Computed values

compound; symmetry; theory; result
CuAl4P7; I41/a; HSE06; computed electronic band gap 1.37 eV
ThNiRhAl₂; P4/nmm, No. 129; LDA; "shear modulus μ 45 GPa; Young's modulus E 121 GPa"